First-principles data

At the r²SCAN+rVV10 level, orthorhombic SnSe [Pnma] (uniaxial [001] strain of -1.5%) (remark: doubtful) shows a CBM effective mass of 0.20 m0.